DFT results

HSE06 on r2SCAN geometries predicts that Ti-substituted α-Ga2O3 (R-3c) ([Ti] = 1.3×10²¹ cm⁻³, 3.12% of Ga sites) (dopants neutral and periodically arranged, cell fixed at undoped r2SCAN, Wyckoff site symmetry 1, no SOC) (remark: not checked against measurements; another form is close in energy, and other methods may prefer it) has a mean energy of the lowest Ti d minority-channel level in the conduction band above the VB edge of 6.94 eV, a bottom of the lowest minority-spin Ti d level in the conduction band, above the valence band edge of 6.84 eV, a top of the lowest minority-spin Ti d level in the conduction band above the valence band edge of 7.15 eV, a filling of the lowest minority-spin titanium d level in the conduction band of 0.0 % and a fraction on Ti of the lowest Ti d level in the minority-spin conduction band of 70 %.